MACE-MPA-0 (machine-learned potential) gives cubic CuCr4AlTe8 (copper chromium aluminum telluride) (F-43m) an E_form of -0.26 eV per atom.
MACE-MPA-0 (machine-learned potential) gives GdAgAl3 (I4mm) an E_form of -0.37 eV per atom.
DFT (r2SCAN) predicts that monoclinic CdCu3O4 (cadmium copper oxide) (Pm) (remark: doubtful: it includes the strain energy of another functional's geometry) has an E_form of -0.65 eV per atom.
r2SCAN+rVV10 predicts that orthorhombic Pb2Si2CGe3 (Cmm2) (remark: doubtful: it includes the strain energy of another functional's geometry) has an E_form of 0.43 eV per atom.
PBE+D3(BJ) predicts that orthorhombic Al4PAs2Sb (Amm2) has an E_form of -0.32 eV per atom.
DFT-PBE predicts that orthorhombic intermetallic TiTaWAl9 (Fmm2) has an E_form of -0.30 eV per atom.
DFT-PBE gives Hf4ZrN5 (R-3m) an E_form of -1.86 eV per atom.
DFT-PBE gives tetragonal TaNbC2 (tantalum niobium carbide) (P4/mmm) an E_form of -0.64 eV per atom.
SCAN gives Si5C4Ge (I-4m2) (remark: doubtful: it includes the strain energy of another functional's geometry) an E_form of -0.02 eV per atom.
MACE-MPA-0 (machine-learned potential) predicts that rhombohedral Cd2Zn3O5 (cadmium zinc oxide) (R3m) has an E_form of -1.36 eV per atom.
DFT-PBE gives tetragonal KSrNb2O6 (potassium strontium niobium oxide) (P4/mmm) an E_form of -2.76 eV per atom.
DFT-PBEsol gives monoclinic Sn5S2Se3 (C2/m) an E_form of -0.45 eV per atom.
DFT-PBEsol predicts that tetragonal BaSrRu2O6 (barium strontium ruthenium oxide) (P4/mmm) (remark: doubtful: it includes the strain energy of another functional's geometry) has an E_form of -1.83 eV per atom.
RPBE gives trigonal TaTiC (tantalum titanium carbide) (P3m1) an E_form of -0.62 eV per atom.
DFT-PBEsol gives CsNaH2O2 (Pm) an E_form of -1.30 eV per atom.
PET-OMat-S (machine-learned potential) predicts that Ga4As3P (Pmm2) has an E_form of -0.35 eV per atom.
DFT-PBE gives monoclinic intermetallic Ni3Ag3Sn2 (Pm) (remark: doubtful: it includes the strain energy of another functional's geometry) an E_form of 0.11 eV per atom.
DFT-PBE predicts that orthorhombic Cs4ClBr3 (Cmmm) has an E_form of -1.88 eV per atom.
revPBE predicts that monoclinic SnSiO4 (P2_1) (remark: doubtful: it includes the strain energy of another functional's geometry) has an E_form of -1.88 eV per atom.
DFT-PBEsol gives tetragonal Sr2ZrTiO6 (strontium zirconium titanium oxide) (P4mm) an E_form of -3.50 eV per atom.
DFT-PBEsol gives tetragonal intermetallic CoPtAl2 (P4/mmm) (remark: doubtful: it includes the strain energy of another functional's geometry) an E_form of -0.75 eV per atom.
DFT (LDA) predicts that orthorhombic Al2O3 (aluminum oxide) (Pna2_1) (remark: doubtful: it includes the strain energy of another functional's geometry) has an E_form of -3.42 eV per atom. When it is measured, the formation enthalpy is -397 kcal/mol (κ, 298 K).
WC gives tetragonal intermetallic WNiCuAl (P4mm) (remark: doubtful: it includes the strain energy of another functional's geometry) an E_form of -0.13 eV per atom.
revPBE gives SnSi4Ge5 (Cm) (remark: doubtful: it includes the strain energy of another functional's geometry) an E_form of 0.07 eV per atom.